{"compound": "trigonal Hf2SnS2Se4", "space_group": "P3m1", "system": "under uniaxial strain of +2% in the [11-20] direction, other dimensions fixed", "method": "HSE06+D3(BJ)", "lowest zone-center optical phonon frequency (negative if imaginary) [1/cm]": 21.42}
{"compound": "NiSi", "space_group": "Immm", "method": "MACE-MPA-0 (machine-learned potential)", "remark": "doubtful: it relaxed to a cell whose proportions differ from the given one's by over 8%", "lowest zone-center optical phonon frequency (negative if imaginary) [1/cm]": -35.25}
{"compound": "tetragonal Ir3Ga2Al", "space_group": "P4/mmm", "system": "+0.75% (001) biaxial strain", "method": "DFT (r2SCAN)", "lowest zone-center optical phonon frequency (negative if imaginary) [1/cm]": 68.21}
{"compound": "triclinic HgIn2SeTe3", "space_group": "P1", "method": "hybrid DFT (HSE06)", "lowest zone-center optical phonon frequency (negative if imaginary) [1/cm]": 38.60}
{"compound": "L12 Pt3In", "space_group": "Pm-3m", "system": "+0.75% uniaxial strain along [111]", "method": "DFT (r2SCAN)", "lowest zone-center optical phonon frequency (negative if imaginary) [1/cm]": 96.35}
{"compound": "tetragonal Ca3W2N6", "space_group": "I4/mmm", "system": "-1.2% (001) biaxial strain", "method": "DFT (PBEsol)", "lowest zone-center optical phonon frequency (negative if imaginary) [1/cm]": 72.04}
{"compound": "monoclinic Cs2RbTlF4", "space_group": "P2/m", "method": "hybrid DFT (HSE06)", "lowest zone-center optical phonon frequency (negative if imaginary) [1/cm]": -36.97}
{"compound": "Pb4SeS2Te", "space_group": "Pmmm", "method": "DFT (PBEsol)", "lowest zone-center optical phonon frequency (negative if imaginary) [1/cm]": -54.66}